First-principles data

second transition state in the aqueous cleavage of the Ge-Si bond of GeH2-Si on an edge of a ten-atom cage cut from silicon and capped with H, as on a (100) face, with Si elsewhere (a cluster model of SiGe) by OH⁻, 3 further explicit waters, etchant at 1 mol/L, direct path with no adduct; at this point: H transfer by ωB97M-V/SMD//B3LYP-D4 → IAO atomic charge at the Ge centre 0.66 e, partial charge on the leaving silicon from intrinsic atomic orbital analysis -0.14 e
the third transition state in the aqueous cleavage of the Ge-Ge bond of Ge(OH)3-GeH3 (a cluster model of germanium) by water (helped by NH3), 3 further explicit waters, etchant at 1 mol/L, associative path; at this point: H transfer by ωB97M-V/SMD//B3LYP-D4 → IAO atomic charge at the Ge centre 1.75 e, partial charge on the leaving germanium from intrinsic atomic orbital analysis -0.12 e
GeH₂F-SiH₃ cluster model of SiGe at the fourth transition state of its aqueous Ge-Si bond cleavage by OH⁻, 3 further explicit waters, etchant at 1 mol/L, associative path; at this point: H transfer by ωB97M-V/SMD//B3LYP-D4 → IAO atomic charge at the Ge centre 1.20 e, partial charge on the leaving silicon from intrinsic atomic orbital analysis -0.07 e
third transition state in the aqueous cleavage of the Ge-Ge bond of Ge(OH)-Ge at a corner of a ten-atom cage cut from germanium and capped with H, as on a (111) face (a cluster model of germanium) by HF, 3 further explicit waters, etchant at 1 mol/L, associative path; at this point: H transfer by ωB97M-V/SMD//B3LYP-D4 → IAO atomic charge at the Ge centre 0.93 e, partial charge on the leaving germanium from intrinsic atomic orbital analysis -0.21 e
third intermediate in the aqueous oxidation of the Ge-Si bond of GeH3-SiH3 (a cluster model of SiGe) by H2O2 with F⁻, 3 further explicit waters, etchant at 1 mol/L, its parts already together, multistep oxidation; at this point: with the bond broken and nothing in its place by ωB97M-V/SMD//B3LYP-D4 → IAO atomic charge at the Ge centre -0.36 e, partial charge on the leaving silicon from intrinsic atomic orbital analysis 1.07 e
intermediate in the aqueous cleavage of the Ge-Ge bond of GeH2(GeH3)-GeH3 (a cluster model of germanium) by OH⁻, 6 further explicit waters, etchant at 1 mol/L, direct path with no adduct; at this point: with the bond broken and a new group on the center by ωB97M-V/SMD//B3LYP-D4 → IAO atomic charge at the Ge centre 0.68 e, partial charge on the leaving germanium from intrinsic atomic orbital analysis -0.39 e, Ge-O Wiberg bond order (new bond) 0.71
third intermediate in the aqueous oxidation of the Ge-Si bond of Ge(OH)3-SiH3 (a cluster model of SiGe) by H2O2 with HF, 3 further explicit waters, etchant at 1 mol/L, its parts already together, multistep oxidation; at this point: with the bond broken and nothing in its place by ωB97M-V/SMD//B3LYP-D4 → IAO atomic charge at the Ge centre 0.85 e, partial charge on the leaving silicon from intrinsic atomic orbital analysis 1.07 e